Computed values

r²SCAN gives the Ca-Ni-Cu compound CaNi<sub>2</sub>Cu<sub>3</sub> (space group P6/mmm) a bulk modulus of 121 GPa.

r2SCAN+rVV10 gives KInTe<sub>2</sub> (potassium indium telluride) (space group I4/mcm) a bulk modulus of 22 GPa.

r²SCAN predicts that the Ca-Au-In compound Ca<sub>2</sub>AuIn (space group P4/mmm) has a bulk modulus of 46 GPa.

r2SCAN+rVV10 predicts that SrYAgS<sub>3</sub> (strontium yttrium silver sulfide) (space group Cmcm) has a bulk modulus of 59 GPa.

r2SCAN+rVV10 gives S<sub>5</sub>Sb<sub>3</sub>Tl (space group P2<sub>1</sub>/c) a bulk modulus of 24 GPa.

r2SCAN+rVV10 predicts that SrBiSe2F (space group P21/m) has a bulk modulus of 45 GPa.

r2SCAN+rVV10 predicts that Zr<sub>3</sub>IrN (zirconium iridium nitride) (space group Cmcm) has a bulk modulus of 188 GPa.

r²SCAN gives RbLuMgS3 (space group Cmcm) a bulk modulus of 30 GPa.

r²SCAN predicts that Nb<sub>2</sub>ReB<sub>2</sub> (niobium rhenium boride) (space group P4/mbm) has a bulk modulus of 301 GPa.

r2SCAN+rVV10 predicts that RbDy2Cl7 (space group Pnma) has a bulk modulus of 24 GPa.

r²SCAN predicts that SrGa<sub>3</sub>Ge (strontium gallium germanide) (space group I4mm) has a bulk modulus of 57 GPa.

r2SCAN+U predicts that NiO<sub>4</sub>S (space group Cmcm) has a bulk modulus of 94 GPa.

r²SCAN gives rock-salt SnAs (space group Fm-3m) a bulk modulus of 72 GPa.

LDA gives MnP-type CrP a bulk modulus of 232 GPa.

r²SCAN gives the Fe-Ni compound Fe<sub>5</sub>Ni<sub>4</sub> (space group I4/mmm) a bulk modulus of 191 GPa.

r2SCAN+rVV10 gives double perovskite O<sub>6</sub>SbScSr<sub>2</sub> (space group P2<sub>1</sub>/c) a bulk modulus of 163 GPa.